Calculated properties

InGaZnO4 (amorphous), Zn atom (bonded to 5 O; 2.67 Å from the defect) at interstitial H (charge +1; as a hydroxyl; nearest metals Ga at 2.4 Å, Ga at 2.7 Å, Zn at 2.7 Å, Ga at 2.8 Å and Ga at 3.2 Å) / DFT-r2SCAN (remark: such values missed their lab check; a learned potential made the glass; includes a lasting rearrangement of the glass) / QCC C_Q for Zn-67: -11.0 MHz / EFG asymmetry parameter η: 0.25